First-principles data

## Al2MgO4 spinel, point defect Ni(i)
DFT-r2SCAN results
remark: a lower state may be missing
μ_Ni in the PAW sphere at defect charge state q = +3: 0.88 Bohr magnetons
μ_Ni in the PAW sphere at defect charge state q = +2: 1.62 Bohr magnetons
μ_Ni in the PAW sphere at defect charge state q = +1: 0.92 Bohr magnetons

## α-AlF3, point defect Ni(i)
DFT-r2SCAN results
remark: a lower state may be missing
μ_Ni in the PAW sphere at defect charge state q = -1: 0.95 Bohr magnetons